First-principles data

GFN1-xTB (tight binding) predicts that chalcopyrite InGaP2 (I-42d) has a relative energy vs. the P-4m2 polymorph of -17.94 meV/atom. optB86b-vdW predicts that Cd2SSe (P3m1) has a relative energy vs. the P-4m2 polymorph of 2.71 meV/atom.